Calculated properties

- W adatom on free-standing 1H-MoTe2 monolayer with a Mo monovacancy, as adsorbed: r2SCAN+rVV10 (remark: this method missed its lab check) normal distance to the central plane of the 2D layer 2.73 angstrom
- one Zn atom on free-standing monolayer 1H-MoS2 with Nb in place of one Mo, at the transition state for passing through: r2SCAN+rVV10 normal distance to the central plane of the 2D layer 0.00 angstrom, net atomic charge of Zn from Bader analysis 0.56 e, Hirshfeld spin moment of Zn 0.04 μB, spin moment of the whole cell (N↑ − N↓) 1 μB, distance of closest approach between Zn and S atoms 2.24 angstrom, distance of closest approach between Zn and Mo atoms 2.40 angstrom
- Pd (single atom) / free-standing pristine 1L 1T-SnS2, at the saddle point for penetration through the sheet: r2SCAN+rVV10 normal distance to the central plane of the 2D layer 0.17 angstrom, net atomic charge of Pd from Bader analysis -0.10 e, Hirshfeld spin moment of Pd 0.00 μB, spin moment of the whole cell (N↑ − N↓) 0 μB, distance of closest approach between Pd and S atoms 2.32 angstrom, distance of closest approach between Pd and Sn atoms 2.50 angstrom
- Ir adatom on freestanding pristine 1H-MoS2 monolayer, biaxially stretched by 4%, at the saddle point for penetration through the sheet: r2SCAN+rVV10 normal distance to the central plane of the 2D layer 1.08 angstrom, net atomic charge of Ir from Bader analysis 0.09 e, Hirshfeld spin moment of Ir 0.03 μB, spin moment of the whole cell (N↑ − N↓) 1 μB, distance of closest approach between Ir and Mo atoms 2.24 angstrom, distance of closest approach between Ir and S atoms 2.30 angstrom
- one Zr atom on free-standing monolayer h-BN with a single B vacancy whose 3 rim atoms are replaced by O, where it lands: r2SCAN+rVV10 (remark: this method missed its lab check) normal distance to the central plane of the 2D layer 1.77 angstrom